Computed values

Calculations on a (10-17)-oriented surface of CuSr2O2Br (R-3m, #166) with r²SCAN+rVV10 yield a surface formation energy of 0.68 J m-2. Calculations on a (11-20)-oriented surface of AlBaGeH (P3m1, #156) with r²SCAN+rVV10 yield a surface formation energy of 0.98 J m-2. Calculations on the (111) surface of HfAu2Zn (Fm-3m) (another cut) with r²SCAN+rVV10 yield a surface formation energy of 1.68 J m-2. With r2SCAN, we obtain for the (11-23) surface of ScAuGe (P63mc) a surface formation energy of 1.35 J m-2. Calculations on a (110)-oriented surface of TiSi31 (I-43m, #217) with r2SCAN (remark: perhaps lowered by a distortion) yield a surface formation energy of 1.51 J m-2. Calculations on a (001)-oriented surface of La2AsSe (P4/mmm, #123) with r²SCAN+rVV10 yield a surface formation energy of 0.78 J m-2. With r²SCAN+rVV10, we obtain for the (10-17) surface of Sr2CuO2I (R-3m) a surface formation energy of 0.59 J m-2. Calculations on a (111)-oriented surface of ZnCu2Hf (Fm-3m, #225) with r²SCAN+rVV10 (remark: perhaps lowered by a distortion) yield a surface formation energy of 2.24 J m-2. With r²SCAN+rVV10, we obtain for the (0001) surface of Sr2AuO2Br (R-3m) (remark: may be polar) a surface formation energy of 1.55 J m-2. With r2SCAN, we obtain for a (411)-oriented surface of FeSi31 (I-43m, #217) (without spin polarization) (remark: may be polar) a surface formation energy of 1.46 J m-2. With r2SCAN, we obtain for a (100)-oriented surface of Si31P (I-43m, #217) a surface formation energy of 1.42 J m-2. With r2SCAN, we obtain for the (112) surface of Y2Ir2Ga (Immm) a surface formation energy of 1.31 J m-2. Calculations on the (211) surface of Heusler Cu2ZrAl (Fm-3m) with r²SCAN+rVV10 yield a surface formation energy of 2.11 J m-2. Calculations on the (111) surface of ZrOs (Pm-3m) with r2SCAN yield a surface formation energy of 2.90 J m-2. With r²SCAN+rVV10, we obtain for the (0001) surface of Ba2AuO2Br (R-3m) a surface formation energy of 0.57 J m-2. With r2SCAN, we obtain for a (201)-oriented surface of SnAu2Sc2 (P4/mbm, #127) a surface formation energy of 1.11 J m-2. Calculations on the (11-22) surface of AlB2-type TaB2 (P6/mmm) with r²SCAN+rVV10 yield a surface formation energy of 2.05 J m-2. Calculations on a (010)-oriented surface of AuSc2 (Pnma, #62) with LDA yield a surface formation energy of 1.60 J m-2. With r²SCAN+rVV10, we obtain for a (110)-oriented surface of Ce2AsSe (P4/mmm, #123) a surface formation energy of 0.85 J m-2. Calculations on a (0001)-oriented surface of hexagonal HfB2 with r²SCAN+rVV10 yield a surface formation energy of 4.45 J m-2. Calculations on a (10-11)-oriented surface of AgBa2O2Br (R-3m, #166) with r²SCAN+rVV10 yield a surface formation energy of 0.65 J m-2. Calculations on a (10-11)-oriented surface of AuBa2O2I (R-3m, #166) with r²SCAN+rVV10 yield a surface formation energy of 0.58 J m-2. With r2SCAN, we obtain for a (321)-oriented surface of HfSi31 (I-43m, #217) (remark: may be polar) a surface formation energy of 1.49 J m-2. Calculations on a (110)-oriented surface of GeSi31 (I-43m, #217) with r2SCAN (remark: may be polar) yield a surface formation energy of 1.70 J m-2. With r2SCAN, we obtain for a (100)-oriented surface of ZnMg26O27 (Fm-3m, #225) a surface formation energy of 1.09 J m-2. Calculations on the (131) surface of LaRhSn2 (Cmcm) with r²SCAN+rVV10 yield a surface formation energy of 1.11 J m-2. Calculations on a (10-10)-oriented surface of ReB2-type OsB2 with r²SCAN+rVV10 yield a surface formation energy of 2.61 J m-2. With r²SCAN+rVV10, we obtain for the (10-10) surface of Os2B3 (P63/mmc) a surface formation energy of 3.06 J m-2. Calculations on a (10-14)-oriented surface of AgSr2O2Br (R-3m, #166) with r²SCAN+rVV10 yield a surface formation energy of 0.63 J m-2. Calculations on a (210)-oriented surface of Ni2LiSi (Fm-3m, #225) (without spin polarization) with r2SCAN yield a surface formation energy of 1.80 J m-2. Calculations on a (0001)-oriented surface of AuSr2O2I (R-3m, #166) with r²SCAN+rVV10 (remark: may be polar) yield a surface formation energy of 1.29 J m-2. Calculations on a (110)-oriented surface of OsMo2B2 (Pnnm, #58) with r²SCAN+rVV10 yield a surface formation energy of 3.38 J m-2.